Simulation summary

1. SrPbTi2O6 (Amm2, orthorhombic): HSE06 calculated band-gap energy 3.59 eV; vs expt.: Pb0.5Sr0.5TiO3 (alloy): optical gap = 3.55 eV (film)